{"formula": "Li5Zn2Ni3In5O15", "sg": "No. 5", "xc": "r²SCAN", "density ρ [g/cm^3]": 6.26, "formation energy ΔEcp relative to the most competing phases [meV/atom]": 32}
{"formula": "Ag2Mg2Fe(PO4)3", "sg": "No. 15", "case": "temperature: 300", "xc": "Boltzmann equation in r2SCAN+U", "mean fractional phonon linewidth ⟨Γ/ω⟩ at T = 300 K from r²SCAN+U [%]": 2.8, "coherence fraction κC/κL at 300 K (r2SCAN+U, BTE) [%]": 32.13}
{"formula": "CsSnTeF", "sg": "No. 99", "xc": "HSE06 with spin-orbit coupling", "linear-in-k spin-splitting parameter of the conduction band edge from HSE06 [eV Å]": 0.88, "overall weight of one spin axis in the CB-edge spin texture with the HSE06 hybrid functional [%]": 50, "direct–fundamental bandgap difference ΔEg in HSE06 with SOC [eV]": 0.00, "overall uniaxial spin fraction at the valence band maximum in HSE06 [%]": 50, "valley splitting at the valence band maximum (HSE06) [meV]": 0.000, "HSE06 Rashba fraction of the CBM spin texture [%]": 46}
{"formula": "RbCuO", "sg": "No. 139", "xc": "r2SCAN+U", "magnetization M [μB/atom]": 0.00}
{"formula": "MoF4", "sg": "Fdd2", "xc": "r2SCAN+U", "density ρ [g/cm^3]": 4.03, "formation energy ΔEcp relative to the most competing phases [meV/atom]": 24}
{"formula": "CaNd3Sc4Te8", "sg": "No. 166", "xc": "r²SCAN", "density ρ [g/cm^3]": 6.06, "formation energy ΔEcp relative to the most competing phases [meV/atom]": 58, "D(EF) [per eV per atom]": 0.67}
{"formula": "SrMgIr2O6", "sg": "No. 162", "xc": "r²SCAN", "computed energy band gap [eV]": 0.18}
{"formula": "Ti2O2N", "sg": "No. 12", "xc": "PBEsol", "density ρ [g/cm^3]": 4.51, "formation energy ΔEcp relative to the most competing phases [meV/atom]": 38, "D(EF) [per eV per atom]": 0.28}
{"formula": "DyZnGa", "sg": "P63mc", "xc": "r²SCAN", "shear modulus μ [GPa]": 65, "E-modulus [GPa]": 155}
{"formula": "Cd2Sn3O8", "sg": "No. 186", "case": "temperature: 300", "xc": "Boltzmann equation in PET-MAD, on a structure that the potential relaxed and DFT didn't", "average κL at 300 K (MLIP, BTE) [W/mK]": 6.02, "MLIP-BTE lattice thermal conductivity κL in the best-conducting direction at 300 K [W/mK]": 7.11, "lattice thermal conductivity along the least conductive direction at 300 K (BTE, machine-learned potential) [W/mK]": 3.83, "anisotropy factor κ_lat(max)/κ_lat(min) at T = 300 K from the BTE with MLIP force constants": 1.86, "mean phonon thermal conductivity κph at 300 K for isotopically pure material (Boltzmann transport, machine-learned force field) [W/mK]": 6.14, "mean relative phonon linewidth at 300 K (BTE, machine-learning potential) [%]": 1.58}
{"formula": "ErCuO2", "sg": "No. 194", "xc": "HSE06", "remark": "4f moments left out", "magnetization M [μB/atom]": 0.00}
{"formula": "Sr3AuSi5", "sg": "P-62m", "xc": "r²SCAN", "volume [Å3/atom]": 23.2}